According to HSE06 on r²SCAN geometries (VASP), As_Si at a triple Shockley stacking fault (3SSF) of type (5,3) on (0001) in SiC (P63mc) (4H polytype, Zhdanov notation read towards the Si face, charge state +1, referenced to its bulk cubic site on the lower-energy side of the polar fault) (remark: not checked against measurements; uncertain by about 0.01 eV from the potential step across the fault) has a site energy (0.9 Å from the fault's middle towards the anion face, in cubic stacking) of 0.155 eV, a site energy (1.6 Å from the fault's middle towards the cation face, in hexagonal stacking) of 0.198 eV and a site energy (3.5 Å from the fault's middle towards the anion face, in cubic stacking) of 0.085 eV.
At the r²SCAN+rVV10 level, the ligand transfer F* + SiBr4 → Br* + SiFBr3, which hands Br to a top Ga atom (originally bonded to 3 F and 2 O) on fluorinated β-Ga2O3(010), with 11.6 F per nm² (1.37 nm² cell) (remark: this method missed its lab check on barriers; the saddle covers only part of the step; the surface is metastable, as it has a lower form) shows an activation barrier (from the adsorbed state) of 0.70 eV, a transition-state energy (relative to the separated reactants) of -0.23 eV, a reverse barrier (from the adsorbed products) of 1.41 eV and an overall barrier (largest rise from any state to a later one, desorption included) of 0.70 eV.
According to ωB97M-V//ωB97X-D3(BJ), gaseous AlMeI (name: iodo(methyl)aluminium) has a Al 3s share of the orbital emptied by vertical ionization of 33 %, a Al 3p share of the orbital emptied by vertical ionization of 29 %, a I 5p share of the orbital emptied by vertical ionization of 16 %, a C 2p share of the orbital emptied by vertical ionization of 10 %, a share of the orbital emptied by vertical ionization that lies outside the free atoms' occupied shells of 7 % and a root-mean-square radius of the orbital emptied by vertical ionization of 2.0 Å.
At the RPBE//r²SCAN+rVV10 level, the reaction SiH2* → Si* + H2(g) (elimination from an adsorbed fragment; the group's H leaves with one of its own H atoms) bridging the two atoms of one dimer (Si and Si) on otherwise clean Si(001)-2×1 (2.36 nm² cell) (remark: not checked against measurements) shows a reaction energy (to the separated products) of 1.33 eV, a reaction energy (to the adsorbed products, before desorption) of 1.35 eV and a desorption energy of the gaseous product of -0.01 eV.
According to r²SCAN-D4//ωB97X-D3(BJ), cleavage of the SiF(NiPr2)–F bond in gas-phase SiF2(NiPr2) (remark: not checked against measurements) has a bond dissociation energy at 0 K of 4.76 eV.
According to a collision-limit estimate on r²SCAN-D4//PBE0-D3(BJ), the gas-phase reaction InBr2 → InBr + Br (remark: not checked against measurements) has a log10 of an upper bound on the high-pressure rate constant in s⁻¹ (200 °C) of -2.8, a log10 of an upper bound on the high-pressure rate constant in s⁻¹ (300 °C) of 0.4 and a log10 of an upper bound on the high-pressure rate constant in s⁻¹ (400 °C) of 2.5.
At the r2SCAN meta-GGA level, Si substituting for Al at the metastable form of the coincidence interface of RuAl(110) with O-terminated α-quartz SiO2(0001) (most energetically favourable site, 1 impurity atom per 1.26 nm², cell matching 10:6, misorientation 0°, strain on SiO2 1.1%/-1%) (remark: an idealized interface, with no sites tried inside the SiO2; the partner has distorted; the clean interface may be only metastable; may not be fully relaxed; the host has moments that may be an artifact; the interface was relaxed in a higher electronic state) shows a shortest Si-Ru distance from the solute of 2.32 Å, a shortest Si-Al distance from the solute of 2.79 Å, a Bader charge of the Si solute of 0.93 e and a Voronoi volume of the Si solute of 12.0 Å³.
At the r²SCAN+rVV10 level, Cr single atom on free-standing 1L h-BN with a four-atom vacancy cluster (one N plus three neighbours) whose 6 rim atoms are substituted by O (remark: this method missed its lab check) shows a binding energy (at its deepest site, against the free atom, positive if bound) of 0.44 eV, an energy relative to the free atom (at the transition state for passing through) of 0.23 eV, an energy relative to bulk Cr (at its deepest site) of 3.31 eV, an energy relative to bulk Cr (at the transition state for passing through) of 3.98 eV, an energy relative to an adatom on the pristine sheet (at its deepest site) of -0.18 eV and an energy relative to an adatom on the pristine sheet (at the transition state for passing through) of 0.49 eV.
At the r²SCAN+rVV10//rev-vdW-DF2 level, the surface reaction AlH2I_ads → AlH2_ads + I_ads on RhAl(110), Al/Rh termination (remark: this method puts whole depositions too far uphill; a bond is so stretched that an adsorbate may be little more than its pieces) shows a reaction energy (each species adsorbed separately) of -0.17 eV.
At the r²SCAN+rVV10 level, the reaction O-H* + HfCl4 → O-HfCl3* + HCl at a full inhibitor layer of butylphosphonic acid (bound by BuPO3H2 + OH* → PC4H10O3* + H2O; 5.6 per nm²), less one molecule per cell, on Cu2O(100) with 5.6 bridging OH per nm² (a model of copper's native oxide) (1.43 nm² cell) (remark: not checked against measurements; from a constrained structure, not a true saddle; the reference layer relaxed to a lower form; the true top may be higher) shows a transition-state energy (relative to the separated reactants) of 0.58 eV, an activation barrier (from the adsorbed state) of 1.08 eV and a shift of the transition-state energy by the inhibitor (inhibited less uninhibited surface, each at its best site) of 1.51 eV.
At the r²SCAN+rVV10 level, TiBr4 adsorbed on bare C54-TiSi2(001) (coverage 0.64 per nm², intact) (remark: not checked against measurements; partly dissociated, with a bond stretched by over 18%; the thin slab distorts; the surface is metastable, as it has a lower form) shows an adsorption energy (negative if bound) of -4.80 eV.
According to LAK on r²SCAN geometries, a Ga atom (bonded to 4 O; 3.61 Å from the defect) at interstitial H (charge -1; as H on metal; nearest metals Zn at 1.7 Å, In at 1.8 Å, In at 2.4 Å, In at 3.1 Å and Zn at 3.6 Å) in amorphous phase of In-Ga-Zn-O with 2:1:2 cation stoichiometry (remark: such values missed their lab check; a learned potential made the glass; usually not the lowest form at this charge) has a quadrupole coupling C_Q of ⁷¹Ga of 21.4 MHz.
At the HSE06 on r²SCAN+rVV10 geometries level, monoclinic HfO2, space group P21/c (in-plane lattice fixed to the polar phase's (111) plane at -2% biaxial strain, most stable orientation of this phase) (remark: not checked against measurements; the monoclinic phase is strongly distorted) shows a theoretical band gap of 6.3 eV.
According to r²SCAN-D4//ωB97X-D3(BJ), the gas-phase dissociation CHBrI → CBrI + H (remark: not checked against measurements) has a bond dissociation energy at 0 K of 3.85 eV.
At the RPBE on r²SCAN geometries level, the Fe interstitial in NiSi (Pnma) (remark: not checked against measurements; it pushes an atom of Ni off its site) shows a solution energy (against bulk Fe) of 0.77 eV.
At the r2SCAN meta-GGA level, an additional O atom in a-Ti35Si22N43 (energetically most favourable site in one cell, with titanium neighbours 1.94, 1.98, 2.05 and 2.39 Å away, ZPVE omitted) (remark: not checked against measurements; a learned potential made the glass) shows a solution energy at the most stable site (per atom, from triplet O2 gas) of -3.93 eV.